Simulation summary

Compound, Case, Functional, min. signed Hirshfeld charge on one F atom [e], Maximum Hirshfeld atomic charge q_max(F) [e], min. signed Hirshfeld charge on one C atom [e], Maximum Hirshfeld atomic charge q_max(C) [e], Minimum F atomic spin population (Hirshfeld), Highest Hirshfeld atomic spin density on any F atom
gaseous C7F8⁻, "doublet, anion of: octafluorotoluene", ωB97X-D3(BJ), -0.14, -0.09, -0.19, 0.19, 0.02, 0.08